Simulation summary

With rev-vdW-DF2, we obtain for substitutional Sn on the Si site 4.5 Å below the Mo/Si-terminated (110) surface of tetragonal MoSi2 a height of Sn above the clean surface's top atoms of -4.51 Å, a displacement of Sn from the lattice site of 0.06 Å, a distance from Sn to the nearest Mo of 2.67 Å, a distance from Sn to the nearest Si of 2.68 Å, a Bader charge of Sn of 0.21 e and a largest displacement of a host atom of 0.15 Å.